First-principles data

## In2GaAs2Sb (space group P3m1), neutral Sb vacancy, 24-atom cell
DFT-r2SCAN results
mean outward shift of the defect site's first shell of neighbours: -0.265 Å
largest shift of a host atom: 0.501 Å

## Ge15Si (space group Pm), neutral Si_Ge center (site 8 of 15), 32-atom supercell
DFT-PBEsol results
mean outward shift of the defect site's first shell of neighbours: -0.036 Å
largest shift of a host atom: 0.044 Å

## LuTe2 (space group P4/nmm), neutral Vac_Lu center, 24-atom supercell
DFT-PBEsol results
mean outward shift of the defect site's first shell of neighbours: 0.013 Å
largest shift of a host atom: 0.104 Å

## CuFPSn (space group P4/mmm), neutral Sn_Cu center, 32-atom supercell
DFT-PBE results
mean outward shift of the defect site's first shell of neighbours: 0.307 Å
largest shift of a host atom: 0.929 Å